First-principles data

Be₁₁SiB₂C₄ (P-4m2, No. 115) by r2SCAN+rVV10 => volume 7.3 Å3/atom
Li₅ZnSnSb (P-6m2, No. 187) by r2SCAN+rVV10 => mass density 3.67 g/cc, formation energy with respect to competing phases 13 meV per atom, atomization energy per atom 2.54 eV per atom, density of states at the Fermi level 0.05 per eV per atom
BeSO₄ (Pc, No. 7) by PBE0 => net magnetization 0.00 Bohr magnetons per atom
KAu₃Si (R-3m, No. 166) by DFT (r2SCAN) => volume 24.7 Å3/atom
Hg3AlI4 (P-1) by r2SCAN+D4 => volume 38.3 Å3/atom
Ra₂CrWO₆ (I4/mmm, No. 139) by r2SCAN+U => mass density 8.99 g/cc
CsRbCrO₄ (C2/m, No. 12) by hybrid DFT (HSE06) => calculated band gap 4.52 eV
Sr₃In₂As₄ (Pnnm, No. 58) by r2SCAN+rVV10 => net magnetization 0.00 Bohr magnetons per atom